Simulation summary

According to PBEsol, In5Ga2N7 [R3m] has an elastic stiffness c44 of 49.76 GPa, a Poisson's ratio from the Hill-averaged bulk and shear moduli of 0.320, an empirically estimated Vickers hardness of 8.945 GPa, a polycrystalline longitudinal sound velocity of 5.768 km s⁻¹, a transverse acoustic velocity vT in polycrystalline form of 2.967 km s⁻¹ and a Debye temperature from elastic wave velocities of 407.5 K.
At the PET-OMAD-S (machine-learned potential) level, ordered In₀.₈Al₀.₂P [R3m, no. 160] shows an elastic stiffness c44 of 28.59 GPa, a Poisson's ratio from the Hill-averaged bulk and shear moduli of 0.295, an empirically estimated Vickers hardness of 4.915 GPa, a polycrystalline longitudinal sound velocity of 5.061 km s⁻¹, a transverse acoustic velocity vT in polycrystalline form of 2.729 km s⁻¹ and a Debye temperature from elastic wave velocities of 312.9 K.
At the MACE-MPA-0 (machine-learned potential) level, BaSr2CaPd [P4/mmm] shows an elastic stiffness c44 of 9.07 GPa, a Poisson's ratio from the Hill-averaged bulk and shear moduli of 0.286, a polycrystalline longitudinal sound velocity of 3.061 km s⁻¹, a transverse acoustic velocity vT in polycrystalline form of 1.674 km s⁻¹ and a Debye temperature from elastic wave velocities of 157.0 K.
According to PET-OMat-S (machine-learned potential), Ag₃Cu [I4/mmm, no. 139] has an elastic stiffness c44 of 35.85 GPa and a Poisson's ratio from the Hill-averaged bulk and shear moduli of 0.410.